Simulation summary

crystal & case & theory & remark & result \\
\hline
β-Si3N4(0001) with 6.0 NH2 and 6.0 NH per nm² & surface N atom (bonded to 2 H and Si, and to S of the adsorbate; donating an H bond to N; level with the adsorbate-free surface's top heavy atom) beside adsorbed atomic S, coverage 0.67 per nm² & r2SCAN ΔSCF on r2SCAN+rVV10 geometries & its lab check passed, but had no case like this; at best metastable, as a reacted form is lower & N 1s XPS peak position on a binding-energy scale zeroed at the adsorbate-free surface's vacuum level and calibrated with one measured line 404.05 eV; N 1s binding energy shift relative to the substrate peak 3.63 eV; ΔBE_initial(N 1s) vs. substrate peak 3.07 eV; screening component of the substrate-referenced nitrogen 1s binding-energy shift 0.56 eV \\
amorphous SiO2 with 4.1 OH per nm² & N atom (in C5H15N2Si; bonded to 2 C and Si) of the adsorbed product of the step O-H* + SiMe2(NMe2)2 → O-SiMe(NMe2)2* + CH4, coverage 0.69 per nm² & HSE06 ΔSCF on r2SCAN+rVV10 geometries & its lab check passed, but had no case like this; one small patch, and a learned potential made the glass; the surface is metastable, as it has a lower form; the product may have lower forms & N 1s XPS peak position on a binding-energy scale zeroed at the adsorbate-free surface's vacuum level and calibrated with one measured line 403.97 eV \\